DFT results

Q: What does DFT-r2SCAN give for rock-salt beryllia?
A: The bulk modulus is 261 GPa.
When BeO (hexagonal, P63mc) is measured, the bulk modulus is 224.4 GPa (from single-crystal elastic constants).

Q: What does r²SCAN+rVV10 give for interstitial H in BeGa2SnP4 (space group I-4)?
A: The binding energy of one added H atom is -1.71 eV, the volume that one added H atom takes up is 5.5 Å³ and the change of the cell's net moment with one H atom added is 1 μB.

Task: estimate the DFT-r2SCAN result for NiOs$_{3}$Rh$_{2}$Ta$_{2}$ (space group P4mm, tetragonal).
Answer: volume 14.3 Å³ per atom

Q: What does DFT-r2SCAN give for N$_{17}$V$_{16}$ (space group P$\bar{6}$m2, hexagonal)?
A: The shear modulus is 262 GPa and the Young's modulus is 629 GPa.

Q: What does DFT-HSE06 give for K3GaSb2 (space group Ibam)?
A: The calculated least direct gap is 1.34 eV and the calculated band gap with spin-orbit coupling is 1.14 eV.

Q: What does r²SCAN+rVV10 give for Ga$_{10}$P$_{9}$Sb (space group Cm, monoclinic)?
A: The density is 4.38 g/cm³, the energy above competing phases is 37 meV/atom and the cohesive energy is 3.70 eV/atom.

Task: estimate the DFT-r2SCAN result for He at an interstitial site (He$_{i}$) in AlNaO$_{4}$Si (space group I$\bar{4}$, tetragonal).
Answer: change of the cell's net moment with one He atom added 0.00 μB

Q: What does DFT-r2SCAN give for FeLiMo$_{3}$O$_{8}$Zn (space group R3m, rhombohedral)?
A: The density is 5.98 g/cm³, the energy above competing phases is 15 meV/atom and the cohesive energy is 5.33 eV/atom.

Q: What does a fit to the RPA's screening (on r²SCAN's bands) give for CaCu2ZrO4 (space group P2/c)?
A: The inverse range of the screening is 1.33 Å⁻¹.

Q: What does DFT-r2SCAN give for Hf5Tl2B8 (space group P-6m2)?
A: The bulk modulus is 167 GPa.

Q: What does DFT-HSE06 give for KTe$_{2}$Y (space group R$\bar{3}$m, rhombohedral)?
A: The net moment is 0.00 μB per atom.

Q: What does DFT-r2SCAN give for BaMgSn(001) (space group P4/nmm, tetragonal)?
A: The work function is 1.73 eV.

Task: estimate the DFT-r2SCAN result for Ge$_{2}$Mo$_{3}$Si$_{4}$(031) (space group Immm, orthorhombic).
Answer: surface energy 2.08 J/m²

Task: estimate the r²SCAN+rVV10 result for the (110) surface of Ca3SbN (space group Pm-3m).
Answer: ionization potential 2.00 eV

Q: What does DFT-r2SCAN give for La2SiO5 (space group P21/c)?
A: The calculated least direct gap is 5.16 eV.

Task: estimate the DFT-r2SCAN result for AgO$_{4}$SrV (space group P2$_{1}$/c, monoclinic).
Answer: shear modulus 29 GPa and Young's modulus 77 GPa

Task: estimate the DFT-r2SCAN result for PtSnTe (space group P2$_{1}$3, cubic).
Answer: density 10.46 g/cm³, energy above competing phases 14 meV/atom and cohesive energy 4.29 eV/atom

Q: What does DFT-r2SCAN give for Mg2TeS (space group Pnma)?
A: The density is 3.14 g/cm³, the energy above competing phases is 82 meV/atom and the cohesive energy is 3.45 eV/atom.

Q: What does r²SCAN+rVV10 give for KS$_{9}$ (space group C2, monoclinic)?
A: The bulk modulus is 10 GPa.

Task: estimate the DFT-HSE06 result for magnesia (MgO) (space group Fm$\bar{3}$m, cubic).
Answer: complexity factor of the electrons in HSE06 1, electron mass in HSE06, in the lightest direction 0.36 mₑ, electron mass in HSE06, in the heaviest direction 0.36 mₑ, assured complexity factor of the electrons in HSE06 1 and assured density-of-states mass of the electrons in HSE06 0.36 mₑ

Q: What does r²SCAN+rVV10 give for Hf$_{3}$MnSe$_{7}$ (space group C2/m, monoclinic)?
A: The net moment is 0.00 μB per atom.

Task: estimate the r²SCAN+rVV10 result for LiBe2InTe4 (space group I-4).
Answer: volume 26.8 Å³ per atom

Task: estimate the r²SCAN+rVV10, against HSE06's band edges result for H at an interstitial site (H$_{i}$) in MgSe$_{12}$Si$_{4}$Sn$_{5}$ (space group P312, trigonal).
Answer: formation energy of interstitial H⁺ at the valence-band top 1.63 eV

Q: What does DFT-HSE06 give for Mg$_{3}$O$_{4}$Zn (space group Cm, monoclinic)?
A: The calculated band gap is 4.32 eV.

Task: estimate the DFT-HSE06 result for Ba$_{2}$F$_{2}$Se$_{3}$Sn (space group Pnma, orthorhombic).
Answer: calculated least direct gap 2.78 eV

Q: What does r²SCAN+rVV10 give for titanium(III) oxyfluoride (TiOF) (space group P4/mmm, tetragonal)?
A: The density is 4.32 g/cm³, the cohesive energy is 6.31 eV/atom and the states at Fermi level is 0.381 per eV per atom.
Experiment gives TiOF (rutile, P42/mnm) a density of 4.22 g/cm³ (X-ray density, X-ray cell).

Task: estimate the r²SCAN+rVV10 result for Lu2SeS2 (space group Pbcn).
Answer: energy of formation -2.19 eV per atom

Task: estimate the r²SCAN+rVV10 result for Bi₄Sn₂AlTi₉Cs (space group P-6m2) (remark: the magnetic order is undecided).
Answer: net moment 0.02 μB per atom

Task: estimate the DFT-r2SCAN result for the (105) surface of Sc2ZrN3 (space group Immm).
Answer: work function 1.85 eV

Q: What does r²SCAN+rVV10 give for HgSeTa$_{4}$ (space group P4mm, tetragonal)?
A: The net moment is 0.00 μB per atom.

Task: estimate the DFT-HSE06 result for calcium tetraborate (CaB$_{4}$O$_{7}$) (space group Pmn2$_{1}$, orthorhombic).
Answer: calculated band gap 8.54 eV

Q: What does r²SCAN+rVV10 give for Cu2Nb2Se3S (space group P21/c)?
A: The net moment is 0.00 μB per atom.